Within r2SCAN+rVV10//rev-vdW-DF2, the reaction CH2CH* → C2H2* + H* on Al-terminated NiAl(100) (remark: the same calculation in rev-vdW-DF2 missed its lab check) is found to have an activation barrier from the adsorbed reactant of 0.60 eV.

Ga on Mg's site in MgO [Fm-3m] (charge 0, spin 1/2, about Oh symmetry, nucleus: Mg with 6 O at 2.10 Å, 5.95 Å from the atom with the most spin, mean of 12 alike) was studied in PBEsol on HSE06 geometries (remark: this charge is never the stable one), where its quadrupole coupling eQVzz/h of ²⁵Mg equals -0.13 MHz and its net spin on the atom (in its Voronoi cell) equals 0.002 electrons.

Within r2SCAN+rVV10//rev-vdW-DF2, Al(acac)Cl2(a) → AlCl2(a) + acac(a) on Al-terminated Ni2Al3(10-11) (acac: acetylacetonate) (remark: this method puts whole depositions too far uphill) is found to have a reaction energy (each species adsorbed separately) of 0.66 eV.

Within LAK on r2SCAN geometries, a Ga atom (bonded to 5 O; 2.94 Å from the defect) at interstitial H (charge -1; as a hydroxyl; nearest metals Zn at 2.3 Å, Zn at 2.4 Å, Ga at 2.6 Å, Zn at 2.9 Å and Ga at 2.9 Å) in amorphous GaZnO_x (Ga/Zn = 1/1) (remark: such values missed their lab check; a learned potential made the glass; metals trap two of the electrons; includes a lasting rearrangement of the glass) is found to have a quadrupole coupling C_Q of ⁷¹Ga of 14.7 MHz.

Within PBEsol on HSE06 geometries, a tantalum–hydrogen defect pair (Ta_Hf–H_i) in o-hafnium oxide [Pca2_1, no. 29] (charge -3, spin 1/2, about C1 symmetry, nucleus: Ta with 1 H at 1.79 Å and 6 O at 2.11 to 2.35 Å, part of the defect and with the most spin) (remark: transition-metal guests' couplings missed their lab check; much of the isotropic part may be the PAW potential's error; the PAW potential made test molecules' isotropic parts too large; the electron may be partly the host's own; the orbital term is left out, and may be large; the isotropic part lacks core polarization) is found to have an isotropic ¹⁸¹Ta hyperfine coupling a of -149 MHz.

Within optB88-vdW//rev-vdW-DF2, N2H4 adsorbed on Ir(100) (remark: the same calculation in rev-vdW-DF2 missed its lab check) is found to have an adsorption energy (negative if bound) of -1.90 eV and a formation energy (against NH3(g) and H2(g)) of -0.02 eV.

A Cl atom (in Cl3Hf; bonded to Hf; one of 2 alike) of reacted HfCl4 (split into Cl3Hf (on F and Ga) and Cl (on Ga)) on fluorinated β-Ga2O3(010), 2.9/nm² terminal F and 8.7/nm² bridging F (0.73 nm⁻² coverage) was studied in r2SCAN on r2SCAN+rVV10 geometries (remark: the surface is metastable, as it has a lower form; other products may be lower), where its Bader charge of Cl (ground state) equals -0.57 e, its Bader charge of Cl (with the core hole, counting its charge) equals 0.12 e, its adsorbate's gain of Bader electrons with the core hole (which overstates the charge transfer) equals 0.17 and its range of the initial-state Cl 2p3/2 shifts over the like atoms (highest less lowest) equals 0.15 eV.

A lithium–scandium defect pair (Li_Al–Sc_Al) in wurtzite aluminum nitride (charge state 0, S = 1, approximately Cs symmetry) was studied in DD-PBE0 on HSE06 geometries, where its net spin on all the Al atoms equals 0.00 electrons, its net spin on all the Li atoms equals 0.07 electrons, its net spin on all the N atoms equals 1.92 electrons and its net spin on all the Sc atoms equals 0.01 electrons.